First-principles data

formula & system & functional & remark & result \\
\hline
R3m phase of InGaZnO$_{4}$ with titanium impurities occupying 6.25% of the zinc lattice sites (7.7×10²⁰ per cm³) & Ga/Zn layer-ordered crystal, periodic neutral dopants, pristine r2SCAN cell, no SOC & r²SCAN & not checked against measurements & rigid-band E$_{F}$ − E$_{CBM}$ of the pure host at equal electron concentration 1.415 eV; DOS at the Fermi level in the rigid-band approximation (undoped host, same electron density) 2.2e+21 per eV per cm³ \\
β-Ga$_{2}$O$_{3}$ (C2/m) with 2.78% H occupancy of the O sublattice (N_H = 1.6×10²¹ cm⁻³) & uncharged dopants in a regular array, each next to 3 gallium atoms (1 in tetrahedral positions), r2SCAN lattice as before doping, mirror-only site symmetry, SOC ignored & TASK on r2SCAN geometries & not checked against measurements; another form is close in energy, and other methods may prefer it & rigid-band E$_{F}$ − E$_{CBM}$ of the pure host at equal electron concentration 1.279 eV; DOS at the Fermi level in the rigid-band approximation (undoped host, same electron density) 2.4e+21 per eV per cm³ \\
GaAs (space group F-43m) doped with 3.4×10²⁰ cm⁻³ Se occupying 1.56% of the As sublattice & neutral dopants arranged periodically, fixed undoped r2SCAN cell, without spin-orbit interaction & LAK on r2SCAN geometries & not checked against measurements; the sampled k-points may miss some valleys & ε$_{F}$ − ε$_{c}$ 0.520 eV \\
InP (space group F-43m) doped with 7.3×10²⁰ cm⁻³ Si occupying 3.7% of the In sublattice & periodically arranged neutral impurities, cell dimensions from r2SCAN+rVV10 for the undoped crystal, no spin-orbit interaction & HSE06 on r2SCAN geometries & not checked against measurements & rigid-band E$_{F}$ − E$_{CBM}$ of the pure host at equal electron concentration 1.006 eV; DOS at the Fermi level in the rigid-band approximation (undoped host, same electron density) 4.7e+21 per eV per cm³ \\
ZnO (space group P63mc) doped with 2.6×10²¹ cm⁻³ Ga (6.25% of the Zn sublattice) & neutral dopants arranged periodically, fixed undoped r2SCAN cell, without spin-orbit interaction & r²SCAN & not checked against measurements & Fermi level referenced to the CBM in the charged, jellium-compensated undoped cell with as many conduction electrons 1.785 eV \\
hexagonal SiC (4H, P6₃mc) with 1.0×10²¹ P atoms/cm³ occupying 2.08% of the C positions & periodic neutral impurity centers of 3m symmetry, hexagonal site with a first shell of 4 Si, pristine r2SCAN lattice vectors, non-SOC calculation & TASK on r2SCAN geometries & not checked against measurements; another form is close in energy, and other methods may prefer it & rigid-band E$_{F}$ − E$_{CBM}$ of the pure host at equal electron concentration 0.380 eV; DOS at the Fermi level in the rigid-band approximation (undoped host, same electron density) 6.1e+21 per eV per cm³ \\
GaAs (F-43m) with Se on 3.12% of the As sites (6.9×10²⁰ cm⁻³) & periodic array of neutral dopants, at the undoped r2SCAN lattice, no spin-orbit coupling & LAK on r2SCAN geometries & not checked against measurements & rigid-band E$_{F}$ − E$_{CBM}$ of the pure host at equal electron concentration 0.593 eV; DOS at the Fermi level in the rigid-band approximation (undoped host, same electron density) 4.2e+21 per eV per cm³ \\
heavily As-doped Si$_{3}$Ge (P-4m2) with 3.12% substitution on the Ge sublattice (3.8×10²⁰ cm⁻³) & ordered alloy, periodic dopants in charge state q = 0, undoped lattice parameters from r2SCAN, w/o SOC & HSE06 on r2SCAN geometries & not checked against measurements; the sampled k-points may miss some valleys & Fermi level referenced to the CBM in the charged, jellium-compensated undoped cell with as many conduction electrons 0.301 eV \\
2H-MoSe$_{2}$ (P63/mmc) with a substitutional Re_Mo density of 5.0×10²⁰ cm⁻³ (3.12% of the Mo sublattice) & layered bulk crystal, periodic neutral dopants, pristine r2SCAN+rVV10 cell, no SOC & LAK on r2SCAN+rVV10 geometries & not checked against measurements & rigid-band E$_{F}$ − E$_{CBM}$ of the pure host at equal electron concentration 0.109 eV; DOS at the Fermi level in the rigid-band approximation (undoped host, same electron density) 7.3e+21 per eV per cm³ \\
GaAs (space group F-43m) doped with 6.9×10²⁰ cm⁻³ Te occupying 3.12% of the As sublattice & neutral dopants arranged periodically, fixed undoped r2SCAN cell, without spin-orbit interaction & LAK on r2SCAN geometries & not checked against measurements; the sampled k-points may miss some valleys & Fermi level referenced to the CBM in the charged, jellium-compensated undoped cell with as many conduction electrons 0.592 eV \\
SnO2 (P42/mnm) with H on 1.56% of the O sites (8.6×10²⁰ cm⁻³) & periodic array of neutral dopants, at the undoped r2SCAN lattice, no spin-orbit coupling & LAK on r2SCAN geometries & not checked against measurements & Fermi level referenced to the CBM in the charged, jellium-compensated undoped cell with as many conduction electrons 1.076 eV \\
In2O3 (Ia-3) with Si on 6.25% of the In sites (1.9×10²¹ cm⁻³) & periodic array of neutral dopants, site beside 6 O, at the undoped r2SCAN lattice, site symmetry -3, no spin-orbit coupling & LAK on r2SCAN geometries & not checked against measurements; another form is close in energy, and other methods may prefer it & ε$_{F}$ − ε$_{c}$ 1.638 eV \\